SOGGA11 gives CSe$_{2}$ [#205] (remark: doubtful: it includes the strain energy of another functional's geometry) a formation energy of 1.75 eV atom⁻¹.
WC predicts that Ta$_{2}$MnRu$_{3}$ [#123] has a formation energy of -0.22 eV atom⁻¹.
MS1 gives MgNbCo$_{2}$ [#225] a formation energy of -0.17 eV atom⁻¹.
MACE-MPA-0 (machine-learned potential) gives VNi$_{7}$ [#225] a formation energy of -0.06 eV atom⁻¹.
DFT-HSE06 gives Fe$_{2}$Co$_{2}$Sn [#166] (remark: doubtful: it includes the strain energy of another functional's geometry) a formation energy of -0.11 eV atom⁻¹.
vdW-DF2 gives MoPt$_{2}$Al$_{4}$ [#166] (remark: doubtful: it includes the strain energy of another functional's geometry) a formation energy of -0.68 eV atom⁻¹.
DFT-PBEsol predicts that TlAgMnSnI$_{6}$ [#146] has a formation energy of -0.53 eV atom⁻¹.
rVV10 predicts that powellite (CaMoO$_{4}$) has a formation energy of -2.76 eV atom⁻¹. Experiment gives it a formation enthalpy of -1541.4 kJ/mol (single crystal, 298 K).